Calculated properties

Q: What does PBEsol ΔSCF on r2SCAN+rVV10 geometries give for a C atom (in C5H10O2; bonded to 3 H and C; one of 3 alike) of reacted tBuCOOH (turned into C6H13O2 (with CH3 from the slab, on Si)) on SiO2(101) (α-cristobalite, OSiMe3: 2.4 nm⁻², OH: 2.4 nm⁻²) (coverage 0.61 × 10¹⁴ cm⁻²) (remark: its lab check passed, but had no case like this; one of several forms of this termination; other products may be lower)?
A: The BE(C 1s) relative to E_vac of the surface prior to adsorption (single-line experimental calibration) is 289.83 eV.